First-principles data

With MVS, we obtain for Ba2CrO4 (I4/mmm) a net moment of 0.29 μB/atom.

With DFT-PBEsol, we obtain for cubic NbTl₃Se₄ (I4̄3m, no. 217) an energy of formation of -0.51 eV/atom.

With DFT-PBEsol, we obtain for Sn2GeSiAs4 (I-42m) (remark: doubtful: it relaxed to a cell whose proportions differ from the given one's by over 8%; without LO-TO splitting) a top optical phonon of 337 cm-1.

With DFT (r2SCAN), we obtain for orthorhombic BaSeBr (Immm, no. 71) (at the lattice parameters of BaSeI) (remark: without LO-TO splitting) a top optical phonon of 279 cm-1.

Calculations on monoclinic AuPS₂ (Cm, no. 8) with PBEsol+D3(BJ) yield a volume of 19.9 Å³/atom.

With hybrid DFT (HSE06), we obtain for tetragonal Sn₂YMg (P4/mmm, no. 123) an elastic constant C44 of 24.13 GPa, a Poisson's ratio (Hill average) of 0.325, a longitudinal speed of sound in a polycrystal of 3.920 km/s, a transverse speed of sound in a polycrystal of 1.995 km/s and an elastic Debye temperature of 228.9 K.

Calculations on cubic GaInMn₆C₂ (Fm3̄m, no. 225) with PBEsol+SOC yield a density of states within about 0.2 eV of the Fermi level of 1.133 states/eV per atom, a largest spin moment on one atom of 2.672 μB and a largest orbital moment on one atom, in size of 0.037 μB.

With DFT (LDA), we obtain for rhombohedral VMgI₄ (R3̄m, no. 166) an energy of formation of -1.32 eV/atom.